Computed values

1. Rh(CH2CHCH2)3 on Rh(111) with 5.1 preadsorbed O atoms per nm², slab cell with a surface area of 1.57 nm²: rev-vdW-DF2 (remark: this method missed its lab check on clean surfaces; an adsorbed state may be short-lived; it may split as it lands; it binds differently on the clean surface) change in adsorption energy from the clean surface (positive if weaker) 0.51 eV
2. CH2 adsorbed on Mo(110) precovered with 1.1 PhMe per nm², 1.75 nm² cell: RPBE//rev-vdW-DF2 (remark: the same calculation in rev-vdW-DF2 missed its lab check on clean surfaces; the clean surface's cell may differ in width) change in adsorption energy from the clean surface (positive if weaker) 0.01 eV
3. HCHO on the COD-covered Ru(0001) surface (1.3 COD nm⁻²), 1.59 nm² cell, cod: 1,5-cyclooctadiene: rev-vdW-DF2 (remark: this method missed its lab check on clean surfaces; the clean surface's cell may differ in width) change in adsorption energy from the clean surface (positive if weaker) -0.04 eV